Simulation summary

Q: What does r²SCAN+rVV10 give for CuC8H16S4Br in I4?
A: The principal component of the electric field gradient at the copper site is 0.61 ×10²¹ V/m², the electric field gradient asymmetry η at the copper nucleus is 0.00, the Cu quadrupolar coupling magnitude is 3.22 MHz, the maximum copper nuclear quadrupole resonance (NQR) frequency is 1.61 MHz, the principal component of the electric field gradient at the sulfur site is -22.5 ×10²¹ V/m² and the electric field gradient asymmetry η at the sulfur nucleus is 0.69.